First-principles data

triclinic AgAl4Mg2Pd3 in P1 | DFT-PBEsol | volume: 16 Å³ per atom
orthorhombic Au2Se4SiSr(010) in I222, 11.6-Å-thick slab | DFT-HSE06 | calculated band gap: 2.2 eV
rhombohedral Al4As7Ga4P in R3, In(Al) (site 2 of 2), 1/8 substitution | DFT-HSE06 | calculated widest gap near the Fermi level: 0.526 eV | calculated gap between filled and empty levels: 0.526 eV
monoclinic silver antimonate in C2/m, Bi(Sb), 1/6 substitution | optB88-vdW (remark: doubtful: it includes the strain energy of another functional's geometry) | substitution energy: 2.3 eV
orthorhombic As2Ba2Hg in Cmc2_1 | TPSS (remark: doubtful: it includes the strain energy of another functional's geometry) | energy of formation: -1.0 eV per atom
orthorhombic O4TiV(100) in Pmma, 7.6-Å-thick slab | DFT-PBEsol | density of states within about 0.2 eV of the Fermi level: 0.347 states/eV per atom | spin polarisation near the Fermi level: 72.37 %
CsKCd2Sb2 in P-3m1 | DFT-HSE06 | energy of formation: -0.5 eV per atom
monoclinic Nb2PdS6 in C2/m, Cl(S) (site 1 of 3), x_Cl = 16.7% | r2SCAN+D3(BJ) | lattice constant a: 11.90 Å | lattice constant b: 3.276 Å | lattice constant c: 9.885 Å | mean distance from the doped site to its 3 nearest neighbours: 2.542 Å | change in volume per atom: 0.913 %